Calculated properties

When SnSi₃C₂Ge₂ (space group Cmm2) is calculated with GFN1-xTB (tight binding), the mean density of states in a window of roughly ±0.2 eV centred on EF is 0.266 states/eV per atom, the isotropic shear modulus μ (Hill approximation) is 48.07 GPa, the polycrystalline Young's modulus (Hill) is 127.4 GPa, the Poisson's ratio (Hill) is 0.325, the longitudinal wave speed cL in a polycrystal is 6.251 km/s and the isotropic aggregate VS is 3.184 km/s. We ran GGA-PBEsol on PdZrP₂ (space group P4/nmm) and found that its average volume per atom is 15.5 Å^3/atom. When InGaSb₂ (space group P3m1) (-3% biaxial strain in the (0001) plane) is calculated with GGA-PBE (remark: without LO-TO splitting), the highest optical phonon frequency at Γ is 204 cm^-1. We ran GGA-PBEsol on LaYAu₂Bi₄ (space group P4mm) and found that its theoretical band gap Eg is 0.00 eV. We ran rev-vdW-DF2 on SnGeTe₄ (space group Cmc2₁) and found that its average volume per atom is 31.0 Å^3/atom. When W₂Mo₅ (space group C2/m) (-1% uniaxial strain along [001]) is calculated with GGA-PBEsol, the longest Mo–X distance (X = first-shell neighbor) is 2.733 Å and the average Poisson strain is 0.320 %. We ran GGA-PBEsol on ZrTi₃Si₄ (space group Pm) and found that its unit cell dimension a is 5.056 Å, its length of lattice vector b is 3.660 Å, its c-axis lattice parameter is 6.596 Å, its ρ_calc is 4.722 g/cm^3, its ⟨dNN⟩ is 2.498 Å and its β (conventional cell) is 90.67 °. We ran rSCAN on a two-dimensional (2D) nanosheet of CdI₂ and found that its valence band maximum below the vacuum level is 6.74 eV. When LaLuFe₂O₆ (space group R32) is calculated with HSE03, the net magnetization is 1.00 μB per atom. We ran MACE-MPA-0 (machine-learned potential) on MnNbAs₂ (space group P-3m1) (-2% biaxial strain in the (0001) plane) and found that its average volume per atom is 16.6 Å^3/atom. When Sr₂FeVO₆ (space group P4/mmm) (at 4 GPa) is calculated with GGA-PBEsol, the average volume per atom is 10.8 Å^3/atom. When TiNbCrN₃ (space group P3m1) is calculated with revTPSS, the mean density of states in a window of roughly ±0.2 eV centred on EF is 0.353 states/eV per atom, the spin polarization near EF is -14.14 % and the largest on-site spin moment is 2.458 μ_B.